DFT results

| crystal | case | method | remark | in-plane lattice constant held at the single-layer value [angstrom] | change in electrostatic potential difference across the slab (vacuum above minus vacuum below) [mV] | out-of-plane 2D switchable polarisation (magnitude of ΔPz/2) [pC/m] | 2D elastic tensor component C11 of one layer [N/m] | 2D elastic tensor component C12 of one layer [N/m] |
|---|---|---|---|---|---|---|---|---|
| R-stacked bilayer MoS2 sliding from the AbA BcB to the AbA CaC configuration | compressive normal stress of 8 GPa across the layers, letters run bottom to top, capital letters denote anions | optB86b-vdW | not checked against measurements | 3.161 | 284.0 | 1.257 | 138.8 | 32.5 |